First-principles data

Q: What does PBE0-D3(BJ)//ωB97X-D3(BJ) give for gaseous Mo(PF3)⁻ (quartet, anion of: (trifluorophosphine)molybdenum) (remark: a ground state's spin is unsure)?
A: The sextet energy relative to the quartet (without ZPE) is -0.17 eV.

Task: estimate the B2GP-PLYP-D3(BJ)//ωB97X-D3(BJ) result for gaseous FeO(OH)2⁺ (quartet, cation of: dihydroxooxoiron) (remark: a ground state's spin is unsure).
Answer: sextet energy relative to the quartet (without ZPE) -0.30 eV

Task: estimate the PBE0-D3(BJ)//ωB97X-D3(BJ) result for gaseous RuBr4⁻ (quartet, anion of: ruthenium tetrabromide) (remark: a ground state's spin is unsure).
Answer: sextet energy relative to the quartet (without ZPE) -0.01 eV and electronic spin-state splitting E_doublet − E_quartet 0.36 eV

Task: estimate the PBE0-D3(BJ)//ωB97X-D3(BJ) result for gaseous RuS⁻ (quartet, anion of: ruthenium monosulfide).
Answer: sextet energy relative to the quartet (without ZPE) 0.27 eV

Q: What does ωB97M-V//ωB97X-D3(BJ) give for gaseous Mo(CNMe)⁻ (quartet, anion of: (methyl isocyanide)molybdenum) (remark: spin-contaminated)?
A: The sextet energy relative to the quartet (without ZPE) is 0.31 eV.

Task: estimate the PBE0-D3(BJ)//ωB97X-D3(BJ) result for gaseous WCp (name: (cyclopentadienyl)tungsten) (remark: a ground state's spin is unsure; a structure keeps a stray imaginary mode).
Answer: sextet energy relative to the quartet (without ZPE) 0.11 eV

Q: What does r²SCAN-D4//ωB97X-D3(BJ) give for gaseous WCl2⁻ (quartet, anion of: tungsten dichloride) (remark: a ground state's spin is unsure)?
A: The sextet energy relative to the quartet (without ZPE) is -0.41 eV.

Task: estimate the ωB97M-V//ωB97X-D3(BJ) result for gaseous Mo(CO)(N2)⁻ (quartet, anion of: carbonyl(dinitrogen)molybdenum) (remark: a ground state's spin is unsure; spin-contaminated).
Answer: sextet energy relative to the quartet (without ZPE) 0.23 eV

Task: estimate the B2GP-PLYP-D3(BJ)//ωB97X-D3(BJ) result for gaseous FeCpCl⁺ (quartet, cation of: chloro(cyclopentadienyl)iron) (remark: a ground state's spin is unsure).
Answer: sextet energy relative to the quartet (without ZPE) -0.23 eV and electronic spin-state splitting E_doublet − E_quartet 0.72 eV

Task: estimate the ωB97M-V//ωB97X-D3(BJ) result for gaseous Fe(acac)2⁻ (quartet, anion of: bis(acetylacetonato)iron) (remark: spin-contaminated).
Answer: sextet energy relative to the quartet (without ZPE) 0.18 eV

Q: What does PBE0-D3(BJ)//ωB97X-D3(BJ) give for gaseous MnMe(CO)⁻ (quartet, anion of: carbonyl(methyl)manganese)?
A: The sextet energy relative to the quartet (without ZPE) is 0.19 eV.

Task: estimate the B2GP-PLYP-D3(BJ)//ωB97X-D3(BJ) result for gaseous CoOCl⁺ (quartet, cation of: chlorooxocobalt) (remark: a ground state's spin is unsure; spin-contaminated; an electronic state is unsure).
Answer: sextet energy relative to the quartet (without ZPE) -0.60 eV

Task: estimate the B2GP-PLYP-D3(BJ)//ωB97X-D3(BJ) result for gaseous CoOBr2 (name: dibromooxocobalt).
Answer: sextet energy relative to the quartet (without ZPE) 0.05 eV

Task: estimate the r²SCAN-D4//ωB97X-D3(BJ) result for gaseous W(OH) (name: hydroxotungsten) (remark: a ground state's spin is unsure).
Answer: sextet energy relative to the quartet (without ZPE) -0.45 eV

Q: What does ωB97M-V//ωB97X-D3(BJ) give for gaseous Mo(NMe2)2⁻ (quartet, anion of: bis(dimethylamido)molybdenum)?
A: The sextet energy relative to the quartet (without ZPE) is 0.48 eV.

Q: What does PBE0-D3(BJ)//ωB97X-D3(BJ) give for gaseous MoCl2(NCMe)2⁻ (quartet, anion of: bis(acetonitrile)dichloromolybdenum) (remark: a ground state's spin is unsure; the ion is at best metastable)?
A: The sextet energy relative to the quartet (without ZPE) is 0.26 eV.